Compound & Space group & Functional & Elastic constant C33 [GPa] & Elastic constant C44 [GPa] & Elastic constant C66 [GPa] \\
\hline
CdSiP2 & I-42d & revPBE+D3 & 105 & 53.6 & 49.9 \\